At the RPBE on rescaled rev-vdW-DF2 geometries level, Mg replacing one Ni atom at a depth of 4.4 Å in Ni-terminated δ-Ni2Si(100) (c > a > b cell setting) (remark: the same calculation in rev-vdW-DF2 missed its lab check on pure metals; the clean slab may be magnetic) shows a formation energy of substitutional Mg on the Ni site, referenced to solid Mg and ferromagnetic solid Ni of 0.95 eV.

At the rev-vdW-DF2 level, one Ga-for-Al substitution 2.3 Å deep in θ-CuAl2(001) with Al termination (remark: this method missed its lab check on pure metals) shows a substitution energy of Ga for Al (Ga referenced to gas-phase GaH3 minus 3/2 H2, Al to solid Al) of -1.31 eV and an impurity segregation energy, E(this site) − E(same site type 4.7 Å deep) of -0.01 eV.

At the rev-vdW-DF2 level, In_Si in IrSi(011) (Si termination, depth 2.7 Å) (c > a > b cell setting) (remark: this method missed its lab check on pure metals) shows a substitution energy of In for Si (In referenced to gas-phase InH3 minus 3/2 H2, Si to solid Si) of -0.24 eV.

According to RPBE on rescaled rev-vdW-DF2 geometries, Si/Ti-terminated Ti5Si3(0001) with one Ti atom 1.1 Å below the surface replaced by P (relaxed P position: off-site) (remark: the same calculation in rev-vdW-DF2 missed its lab check on pure metals; not fully relaxed) has a substitution energy of P for Ti (P referenced to gas-phase PH3 minus 3/2 H2, Ti to solid Ti) of 1.82 eV and an impurity segregation energy, E(this site) − E(same site type 3.8 Å deep) of -0.29 eV.

At the r²SCAN+rVV10 on rescaled rev-vdW-DF2 geometries level, a single Al dopant replacing a host atom 1.8 Å under the Cu(100) surface (remark: the same calculation in rev-vdW-DF2 missed its lab check on pure metals) shows a substitution energy of Al for Cu relative to bulk Al and bulk Cu of -0.66 eV and an impurity segregation energy, E(this site) − E(same site type 5.4 Å deep) of 0.06 eV.

At the rev-vdW-DF2 level, O in place of one Ti atom 2.2 Å below the TiN(100) surface (relaxed O position: off-site) (remark: this method missed its lab check on pure metals; run without spin, though it may be magnetic) shows a substitutional formation energy E_f (μ_O from gaseous H2O minus H2, μ_Ti from bulk solid Ti) of 5.35 eV.

At the RPBE on rescaled rev-vdW-DF2 geometries level, a single B dopant replacing a host atom 2.1 Å under the Ru(0001) surface (remark: the same calculation in rev-vdW-DF2 missed its lab check on pure metals) shows a substitution energy of B for Ru (B referenced to gas-phase BH3 minus 3/2 H2, Ru to solid Ru) of 0.76 eV and an impurity segregation energy, E(this site) − E(same site type 4.2 Å deep) of -0.37 eV.

According to RPBE on rescaled rev-vdW-DF2 geometries, W in place of one Si atom in the top plane of the Ru/Si-terminated CsCl-type RuSi(110) surface (remark: the same calculation in rev-vdW-DF2 missed its lab check on pure metals) has a substitution energy of W for Si relative to bulk W and bulk Si of 2.00 eV and an impurity segregation energy, E(this site) − E(same site type 4.2 Å deep) of -0.08 eV.

According to r²SCAN+rVV10 on rescaled rev-vdW-DF2 geometries, Ta in place of one Rh atom 2.2 Å below the stepped Rh(211) surface (remark: the same calculation in rev-vdW-DF2 missed its lab check on pure metals; the slab may have a lower magnetic state) has a substitution energy of Ta for Rh relative to bulk Ta and bulk Rh of -2.49 eV and an impurity segregation energy, E(this site) − E(same site type 4.5 Å deep) of -0.54 eV.

According to RPBE on r²SCAN geometries, substitutional lanthanum on an tungsten site in a-WN (mean across local environments, one per site) (remark: not checked against measurements; a learned potential made the glass) has an E_sub with μ_La and μ_W set to the bulk elements of -0.90 eV.

At the rev-vdW-DF2 level, substitutional N at the Ru site 1.3 Å below the Al-terminated RuAl(100) surface (relaxed N position: off-site) (remark: this method missed its lab check on pure metals) shows a substitution energy of N for Ru (N referenced to gas-phase NH3 minus 3/2 H2, Ru to solid Ru) of 0.97 eV and an impurity segregation energy, E(this site) − E(same site type 4.3 Å deep) of -1.82 eV.

According to BEEF-vdW on rescaled rev-vdW-DF2 geometries, the Ni/Si-terminated NiSi(111) slab with Mg substituted for one of its top-layer Si atoms (c > a > b cell setting) (remark: the same calculation in rev-vdW-DF2 missed its lab check on pure metals) has a substitution energy of Mg for Si relative to bulk Mg and bulk Si of -0.26 eV and an impurity segregation energy, E(this site) − E(same site type 4.9 Å deep) of -0.82 eV.

At the RPBE on rescaled rev-vdW-DF2 geometries level, I in place of one Si atom in the top plane of the Si-terminated C49-TiSi2(021) surface (axes a < c < b, I relaxes off the site) (remark: the same calculation in rev-vdW-DF2 missed its lab check on pure metals; the real surface would probably be partly covered by its own adatoms) shows an E_f(I_Si) vs. HI(g) − 0.5 H2(g) and solid Si of -1.28 eV and an impurity segregation energy, E(this site) − E(same site type 5.4 Å deep) of -5.26 eV.

At the BEEF-vdW on rescaled rev-vdW-DF2 geometries level, Al in place of one Ni atom 0.2 Å below the Al/Ni-terminated NiAl(110) surface (remark: the same calculation in rev-vdW-DF2 missed its lab check on pure metals) shows a formation energy of substitutional Al on the Ni site, referenced to solid Al and ferromagnetic solid Ni of 0.53 eV and an impurity segregation energy, E(this site) − E(same site type 4.2 Å deep) of -1.13 eV.

At the RPBE on rescaled rev-vdW-DF2 geometries level, the MnP-type RhSi(011) slab in which one Rh atom 0.8 Å below the Si-terminated surface is replaced by Al (c > a > b cell setting) (remark: the same calculation in rev-vdW-DF2 missed its lab check on pure metals) shows a substitution energy of Al for Rh relative to bulk Al and bulk Rh of 1.20 eV and an impurity segregation energy, E(this site) − E(same site type 3.3 Å deep) of -0.22 eV.

According to r²SCAN+rVV10 on rescaled rev-vdW-DF2 geometries, substitutional In at the Pt site 1.0 Å below the Si-terminated PtSi(011) surface (shortest axis b, longest axis c, indium relaxes out of the lattice site) (remark: the same calculation in rev-vdW-DF2 missed its lab check on pure metals) has a substitution energy of In for Pt (In referenced to gas-phase InH3 minus 3/2 H2, Pt to solid Pt) of -0.74 eV.